{"compound": "(0001)-oriented D024 HfPd3 surface", "method": "r²SCAN", "surface energy γ [J/m²]": 1.79}